DFT results

According to MACE-MPA-0+D3(BJ) (machine-learned potential), CaB$_6$ (space group Pm$\bar{3}$m) (-0.75% uniaxial strain along [001]) has a strain energy of 0.606 meV/atom and a stress along the uniaxial loading direction (positive for tension) of -2.627 GPa. According to GGA-PBEsol, Sn$_3$GeSi$_8$ (space group Cm) (+2% uniaxial strain along [010], other dimensions held) has a strain energy of 4.120 meV/atom and a stress along the uniaxial loading direction (positive for tension) of 2.696 GPa. At the SevenNet-l3i5 (machine-learned potential) level, Ga$_3$Al$_3$As$_5$Sb (space group P3m1) (-3% biaxial strain in the (10-10) plane) shows a strain energy of 15.28 meV/atom and a mean in-plane stress σ$_∥$ (positive = tensile) of -3.323 GPa. According to MACE-MPA-0 (machine-learned potential), CoAuAl$_3$ (space group P3m1) (-2% uniaxial strain along [0001]) has a strain energy of 4.501 meV/atom and a stress along the uniaxial loading direction (positive for tension) of -4.852 GPa.